r²SCAN+D3(BJ) run on KB2TaO6 [R-3] finished: calculated smallest direct gap = 3.991 eV
r2SCAN run on CuGePSe [R3m] finished: density of states within about 0.2 eV of the Fermi level = 0.129 states/eV per atom
LDA run on HfTi5Fe4Ni2 [I4/mmm] (remark: doubtful: it includes the strain energy of another functional's geometry) finished: energy of mixing from Hf3Fe2Ni and Ti3Fe2Ni in the P4/mmm structure = 24.74 meV/atom
PBEsol run on HfCo2Si2 [I4/mmm], -1% biaxial strain parallel to (110) finished: density of states within about 0.2 eV of the Fermi level = 0.512 states/eV per atom, energy relative to the unstrained cell = 3.646 meV/atom, mean in-plane stress, positive in tension = -4.493 GPa
r2SCAN run on ordered GaAs0.75Sb0.25 [P3m1] finished: lattice constant a = 4.079 Å, lattice constant c = 13.47 Å, density = 5.351 g/cm³, mean distance to the nearest neighbour = 2.480 Å
HISS run on In6P2AsSb3 [P3m1] finished: calculated smallest direct gap = 0.272 eV
HSE06 run on NiCo2YB [P4/mmm], constrained to the YRh2NiB lattice finished: magnetic moment = 0.74 μB/atom
vdW-DF3-opt2 run on AlB2-type Ga2Ba (remark: doubtful: it includes the strain energy of another functional's geometry) finished: formation energy = -0.51 eV/atom